NaAsS2 (space group C2/c) by GGA-PBEsol → m_e* 0.35 m0
Sr2CaInC (strontium calcium indium carbide) (space group P4/mmm, no. 123) by HSE (remark: without LO-TO splitting) → highest optical phonon frequency at Γ 292 cm-1
LaAlTa2O8 (space group P2/m) by PET-OMAD-S (machine-learned potential) (remark: without LO-TO splitting) → highest optical phonon frequency at Γ 806 cm-1
SrPbTeO6 (space group P312, no. 149) by GGA-PBEsol → calculated E_g (direct) 1.948 eV
In5AlP4Sb2 (space group P3m1, no. 156) by GGA-PBEsol → incompressibility 58 GPa
VFe4AlSi2 (vanadium iron aluminum silicide) (space group R-3m, no. 166), -2.25% equibiaxial strain in (10-10) by vdW-DF3-opt2 → elastic strain energy 17.87 meV per atom, direction-averaged in-plane stress σ_ip (positive for tension) -12.35 GPa
GaAlB2N4 (space group Cm) by GGA-PBEsol → longitudinal wave velocity of the polycrystalline aggregate 10.58 km s⁻¹, shear sound speed (polycrystalline) 6.277 km s⁻¹, Debye characteristic temperature from elastic data 1028 K
SiGe4C (space group P3m1) by SCAN → heat of formation 0.43 eV atom⁻¹
NaMgBN2 (space group I-4m2, no. 119) by HSE → calculated VBM–CBM gap 3.08 eV
W-Al compound WAl5 (space group R32, no. 155), +3.6% [1-100] uniaxial strain by HSE → calculated VBM–CBM gap 0.00 eV
Sc6Al2CN (space group Fm-3m), -1.2% uniaxial strain along [111] by GGA-PBEsol → volume per atom 17.1 Å³ per atom
Cd3MgSe4 (space group I-42m) by LDA → heat of formation -0.69 eV atom⁻¹